Simulation summary

Calculations on the (1 0 0) face of TiIrO₄ (I4̄m2, No. 119) (d_slab = 3.9 Å) with PBE yield a work function of 6.17 eV.
With PBEsol, we obtain for the (1 0 0) face of ordered Ni₂Ge₀.₅Si₀.₅ (Pmn2₁, No. 31) (d_slab = 7.5 Å) a work function of 5.00 eV.
With PBE, we obtain for a thin (001)-oriented layer of VC (~8 Å thick, outermost V replaced by W) a work function of 4.40 eV.
With vdW-DF-C09, we obtain for a two-dimensional (2D) nanosheet of NbWS₃Se (C2/m, No. 12) (2-layer) a work function of 5.96 eV.
With PBEsol, we obtain for the (101̄0) face of TiMoN₂ (P3̄m1, No. 164) (d_slab = 4.9 Å) a work function of 4.41 eV.
With PBE, we obtain for a two-dimensional (2D) nanosheet of BiNbC₂ (R3m, No. 160) (4-layer) (remark: doubtful) a work function of 5.77 eV.
With r2SCAN+D3(BJ), we obtain for the (112̄0) face of AgInSn (P3m1, No. 156) (d_slab = 6.9 Å) a work function of 4.11 eV.
Calculations on the (112̄0) face of CuNiSeTe (R3m, No. 160) (d_slab = 3.7 Å) with PBEsol yield a work function of 4.67 eV.
With r2SCAN, we obtain for a substitutional tin impurity at the bismuth site (Sn_{Bi}) in a sheet of BiSbS₃ (sublattice concentration 1/4) a work function of 5.58 eV.
With HSE06, we obtain for the (0 1 0) face of Nb₂Cr₂CN (P2₁/m, No. 11) (d_slab = 6.1 Å) (remark: doubtful: this k-mesh is coarse for a metal) a work function of 3.70 eV.
Calculations on the (112̄0) face of AgIn (P3m1, No. 156) (d_slab = 4.9 Å) with optB88-vdW yield a work function of 4.27 eV.
Calculations on the (1 0 0) face of anti-Ruddlesden–Popper Ca₄Bi₂O (d_slab = 7.0 Å) with PBEsol yield a work function of 3.55 eV.
Calculations on Hg substituting for Ga in a sheet of GaAlO3 (1 in 7) with AM05 (remark: doubtful) yield a work function of 8.31 eV.
With PBEsol, we obtain for the (010) surface of TaNb (Cmmm) (9.3 Å film) a work function of 4.77 eV.
With PBEsol, we obtain for the (1 1 0) face of Li₃Ag (Fm3̄m, No. 225) (d_slab = 9.1 Å) a work function of 3.28 eV.
With PBEsol, we obtain for the (111) surface of L12 Ni3Mn (Pm-3m) (8.1 Å film) a work function of 4.95 eV.